Sc3In2Ga2N7 [R3m] by MACE-MPA-0 (machine-learned potential) (remark: without LO-TO splitting) → highest zone-center phonon frequency 557 cm⁻¹
Sc2Cu2S5 [P42/m] by PET-OMat-S (machine-learned potential) (remark: without LO-TO splitting) → highest zone-center phonon frequency 339 cm⁻¹
MgHg3Se3Te [P3m1] by DFT (PBEsol) (remark: without LO-TO splitting) → highest zone-center phonon frequency 269 cm⁻¹
Ba4Bi2Se [I4/mmm] by vdW-DF-cx (remark: without LO-TO splitting) → highest zone-center phonon frequency 222 cm⁻¹